DFT results

## film of hexagonal WC(10-10) on rhombohedral SrCN2(01-12)
r2SCAN+rVV10 with HSE06 band edges results
remark: this method failed a lab check: a barrier's change between two metals on one substrate
φBn: 2.15 eV
φBp: 2.26 eV

## P63/mmc Mg(0001) on Pbam Ca2SnO4(010)
r2SCAN+rVV10 results
shortest nearest-neighbour distance across the interface: 1.99 Å

## cubic SrS(100) on cubic CaO(100)
r2SCAN+rVV10 with HSE06 band edges results
valence band offset Ev(SrS) − Ev(CaO): 0.524 eV
conduction band offset Ec(SrS) − Ec(CaO): -1.37 eV

## tetragonal W2B(101) on a fcc Cu(111) substrate, fit 4
r2SCAN+rVV10 results
separation work: 3.96 J/m²
shortest nearest-neighbour distance across the interface: 2.15 Å
Φ(W2B) − Φ(Cu): -0.499 eV

## hexagonal PbI2(0001) on cubic GaAs(110), fit 2
r2SCAN+rVV10 with HSE06 band edges results
valence band offset Ev(PbI2) − Ev(GaAs): -1.46 eV
conduction band offset Ec(PbI2) − Ec(GaAs): -0.564 eV

## cubic V3Ge(100) on a fcc Al(111) substrate
r2SCAN+rVV10 results
separation work: 3.18 J/m²
shortest nearest-neighbour distance across the interface: 2.44 Å
Φ(V3Ge) − Φ(Al): -0.294 eV

## cubic Sr3SnO(111) on a trigonal PtSe2(0001) substrate
r2SCAN+rVV10 results
separation work: 1.45 J/m²
shortest nearest-neighbour distance across the interface: 3.10 Å
Φ(Sr3SnO) − Φ(PtSe2): -2.03 eV

## tetragonal Zr2Ni(211) on a tetragonal KN3(100) substrate
r2SCAN+rVV10 results
shortest nearest-neighbour distance across the interface: 2.04 Å
interface dipole potential: 1.86 eV